P-3m1 MgI2(0001) on R-3m Sr2NI(0001) / r2SCAN+rVV10 / W$_{sep}$ 0.142 J m⁻² / shortest interatomic distance across the interface 4.10 Å / interfacial dipole energy 0.0400 eV
CaSnO$_{3}$ (100) [Pnma]/GaP (110) [F$\bar{4}$3m] interface / r2SCAN+rVV10 / W$_{sep}$ 1.47 J m⁻² / shortest interatomic distance across the interface 1.96 Å / interfacial dipole energy -1.05 eV
Ag$_{3}$PO$_{4}$ (110) [P$\bar{4}$3n]/ZnAl$_{2}$O$_{4}$ (110) [Fd$\bar{3}$m] interface / r2SCAN+rVV10 / W$_{sep}$ 1.71 J m⁻² / shortest interatomic distance across the interface 1.84 Å / interfacial dipole energy -1.42 eV
Cu (111) [Fm$\bar{3}$m]/VNi$_{3}$ (112) [I4/mmm] interface / r2SCAN+rVV10 / W$_{sep}$ 4.43 J m⁻² / shortest interatomic distance across the interface 2.50 Å / work function of Cu minus that of VNi$_{3}$ -0.175 eV
SiO$_{2}$ (10$\bar{1}$0) [P3$_{2}$21]/TiO$_{2}$ (101) [I4$_{1}$/amd] stack / r2SCAN+rVV10 with HSE06 band edges / valence band offset E$_{v}$(SiO$_{2}$) − E$_{v}$(TiO$_{2}$) -0.342 eV / conduction band offset E$_{c}$(SiO$_{2}$) − E$_{c}$(TiO$_{2}$) 3.93 eV
TiAlN$_{2}$ (001) [P4/mmm] [rock salt (100)] deposited on InF$_{3}$ (01$\bar{1}$2) [R$\bar{3}$c] / r2SCAN+rVV10 with HSE06 band edges (remark: this method failed a lab check: a barrier's change between two metals on one substrate) / n-type Schottky barrier -0.0757 eV / p-type Schottky barrier 6.51 eV
tetragonal BaLaFe$_{2}$O$_{5}$ (P4/mmm, No. 123) / r²SCAN / B$_{0}$ 143 GPa
DyCo₂Si₂ (I4/mmm) / r²SCAN / shear elastic modulus 110 GPa / Young's modulus (Y) 268 GPa
Zr (0001) [P6$_{3}$/mmc]/Hf (0001) [P6$_{3}$/mmc] interface / r2SCAN+rVV10 / W$_{sep}$ 4.14 J m⁻² / shortest interatomic distance across the interface 3.14 Å / work function of Zr minus that of Hf -0.204 eV
In (001) [I4/mmm] deposited on MgS (100) [Fm$\bar{3}$m] / r2SCAN+rVV10 with HSE06 band edges (remark: this method failed a lab check: a barrier's change between two metals on one substrate) / n-type Schottky barrier 1.54 eV / p-type Schottky barrier 2.29 eV
KMgF$_{3}$ (110) [Pm$\bar{3}$m]/LaGaO$_{3}$ (001) [Pnma] interface, fit 2 / r2SCAN+rVV10 / W$_{sep}$ 2.15 J m⁻² / shortest interatomic distance across the interface 2.00 Å / interfacial dipole energy -0.0861 eV
NaF (100) [Fm$\bar{3}$m]/TeO$_{3}$ (01$\bar{1}$2) [R$\bar{3}$c] interface / r2SCAN+rVV10 / W$_{sep}$ 0.271 J m⁻² / shortest interatomic distance across the interface 2.46 Å / interfacial dipole energy -1.04 eV
GaAs (110) [F$\bar{4}$3m]/CaSnO$_{3}$ (001) [Pnma] stack / r2SCAN+rVV10 with HSE06 band edges / valence band offset E$_{v}$(GaAs) − E$_{v}$(CaSnO$_{3}$) 3.57 eV / conduction band offset E$_{c}$(GaAs) − E$_{c}$(CaSnO$_{3}$) 0.671 eV
In0.375Ga0.625As/In0.5Al0.5As0.5P0.5 on In0.375Ga0.625As(001) / HSE06+SOC / conduction band offset E$_{c}$(In$_{0.5}$Al$_{0.5}$As$_{0.5}$P$_{0.5}$) − E$_{c}$(In$_{0.375}$Ga$_{0.625}$As) 0.705 eV / valence band offset E$_{v}$(In$_{0.375}$Ga$_{0.625}$As) − E$_{v}$(In$_{0.5}$Al$_{0.5}$As$_{0.5}$P$_{0.5}$) 0.466 eV / calculated E$_{g}$(In$_{0.375}$Ga$_{0.625}$As) 0.743 eV / calculated E$_{g}$(In$_{0.5}$Al$_{0.5}$As$_{0.5}$P$_{0.5}$) 1.91 eV
WSe$_{2}$ (0001) [P6$_{3}$/mmc]/Bi$_{2}$GeTe$_{4}$ (0001) [R$\bar{3}$m] stack / r2SCAN+rVV10 with HSE06 band edges / valence band offset E$_{v}$(WSe$_{2}$) − E$_{v}$(Bi$_{2}$GeTe$_{4}$) 0.0903 eV / conduction band offset E$_{c}$(WSe$_{2}$) − E$_{c}$(Bi$_{2}$GeTe$_{4}$) 1.16 eV
CaF$_{2}$ (111) [Fm$\bar{3}$m]/Ag$_{2}$SO$_{4}$ (001) [Fddd] interface / r2SCAN+rVV10 / W$_{sep}$ 0.519 J m⁻² / shortest interatomic distance across the interface 2.29 Å / interfacial dipole energy -0.305 eV
interface of CdSe with Cd$_{0.125}$Mg$_{0.875}$Se$_{0.6875}$Te$_{0.3125}$, strained to Zn$_{0.125}$Cd$_{0.875}$Se (001) / HSE06+SOC / conduction band offset E$_{c}$(Cd$_{0.125}$Mg$_{0.875}$Se$_{0.6875}$Te$_{0.3125}$) − E$_{c}$(CdSe) 1.14 eV / valence band offset E$_{v}$(CdSe) − E$_{v}$(Cd$_{0.125}$Mg$_{0.875}$Se$_{0.6875}$Te$_{0.3125}$) 0.0644 eV / calculated E$_{g}$(CdSe) 1.37 eV / calculated E$_{g}$(Cd$_{0.125}$Mg$_{0.875}$Se$_{0.6875}$Te$_{0.3125}$) 2.58 eV
interface of InP with Zn$_{x}$Mg$_{1-x}$Se (x = 0.1875), strained to InP (110) / HSE06+SOC (remark: this method failed a lab check: barrier for electrons) / conduction band offset E$_{c}$(Zn$_{0.1875}$Mg$_{0.8125}$Se) − E$_{c}$(InP) 0.627 eV
Ir (110) [Fm$\bar{3}$m]/Ni$_{3}$P (110) [I$\bar{4}$] interface / r2SCAN+rVV10 / W$_{sep}$ 3.87 J m⁻² / shortest interatomic distance across the interface 2.27 Å / work function of Ir minus that of Ni$_{3}$P 0.250 eV
Ag (100) [Fm$\bar{3}$m]/NaBr (100) [Fm$\bar{3}$m] interface / r2SCAN+rVV10 / shortest interatomic distance across the interface 3.29 Å / interfacial dipole energy 0.866 eV
CaI$_{2}$ (0001) [P$\bar{3}$m1]/Ca$_{2}$AsI (0001) [R$\bar{3}$m] stack / r2SCAN+rVV10 with HSE06 band edges / valence band offset E$_{v}$(CaI$_{2}$) − E$_{v}$(Ca$_{2}$AsI) -1.69 eV / conduction band offset E$_{c}$(CaI$_{2}$) − E$_{c}$(Ca$_{2}$AsI) 0.480 eV
AuPt gate electrode on HfO$_{2}$ / r²SCAN (remark: a learned potential made the glass; this method failed a lab check: effective work function on HfO₂) / effective work function of the metal on the dielectric 5.07 eV
SrWO$_{4}$ (001) [I4$_{1}$/a]/CaO (100) [Fm$\bar{3}$m] interface / r2SCAN+rVV10 / W$_{sep}$ 0.586 J m⁻² / shortest interatomic distance across the interface 2.35 Å / interfacial dipole energy 0.972 eV
Bi2Te2S on ZrNBr / r2SCAN+rVV10 / interface binding energy 13.2 meV Å⁻² / interfacial distance 3.64 Å / interface dipole potential step 0.0605 eV